trigonal PdTe₂ (0001)/rhombohedral Ba₂BiSbO₆ (0001) by r2SCAN+rVV10 → closest atomic contact across the interface 3.28 Å, interface dipole barrier 1.26 eV
tetragonal CaLa₅S₈ in I4̄, #82 by r2SCAN meta-GGA → relative mass increase Δm/m_0 for the first Mg uptake step 4.9 %
Ga₀.₅In₀.₅Sb/Al₀.₆₂₅In₀.₃₇₅Sb heterojunction on a (001) GaSb substrate by HSE06+SOC → electron barrier from Ga0.5In0.5Sb into Al0.625In0.375Sb 0.550 eV, hole barrier from Ga0.5In0.5Sb into Al0.625In0.375Sb 0.302 eV, theoretical band gap of Ga0.5In0.5Sb 0.328 eV, theoretical band gap of Al0.625In0.375Sb 1.18 eV
orthorhombic NaMgF₃ (010)/HfO₂ (011) (Pbca) heterojunction, lattice match 2 by r2SCAN+rVV10 with HSE06 band edges → hole barrier from NaMgF₃ into HfO₂ -2.90 eV, electron barrier from HfO₂ into NaMgF₃ 0.698 eV
InP/Hg0.5Cd0.5S on InP(110) by HSE06+SOC (remark: this method failed a lab check: barrier for electrons) → electron barrier from InP into Hg₀.₅Cd₀.₅S -0.638 eV
hexagonal ThIr₅ (101̄0)/cubic GaAs (110) by r2SCAN+rVV10 (remark: this method failed a lab check: work of separation) → work of separation (WoS) 2.51 J m⁻²
cubic BeTe (110) covered by tetragonal TaAs (103) by r2SCAN+rVV10 with HSE06 band edges (remark: this method failed a lab check: a barrier's change between two metals on one substrate) → E_c − E_F at the interface 1.54 eV, E_F − E_v at the interface 0.847 eV
cubic LiZn (100)/orthorhombic Pd₃B (110) by r2SCAN+rVV10 → work of separation (WoS) 2.98 J m⁻², closest atomic contact across the interface 2.31 Å, contact potential difference Φ(LiZn) − Φ(Pd₃B) -1.35 eV
Fm-3m GeTe(111) on C2/m AlNbO4(001), fit 2 by r2SCAN+rVV10 → work of separation (WoS) 0.335 J m⁻², closest atomic contact across the interface 2.74 Å, interface dipole barrier -0.0508 eV
In0.5625Al0.4375P/AlAs0.5P0.5 on GaAs(110) by HSE06+SOC → electron barrier from In₀.₅₆₂₅Al₀.₄₃₇₅P into AlAs₀.₅P₀.₅ -0.158 eV, hole barrier from In₀.₅₆₂₅Al₀.₄₃₇₅P into AlAs₀.₅P₀.₅ 0.0533 eV, theoretical band gap of In₀.₅₆₂₅Al₀.₄₃₇₅P 2.10 eV, theoretical band gap of AlAs₀.₅P₀.₅ 2.00 eV
tetragonal BaS₃ (100)/cubic GaAs (111)B by r2SCAN+rVV10 → work of separation (WoS) 1.29 J m⁻², closest atomic contact across the interface 2.20 Å, interface dipole barrier -0.217 eV
Ni3Ge on Ge(001) by r2SCAN meta-GGA → interface energy per unit area 0.977 J m⁻²